First-principles data

At the PBE+rVV10L level, a sheet of indium aluminum gallium selenide In3AlGa2Se6 (remark: doubtful: it includes the strain energy of another functional's geometry) shows an enthalpy of mixing from the two-dimensional end members InGaSe2 and InAlSe2 of the same structure type of -3.267 meV per atom.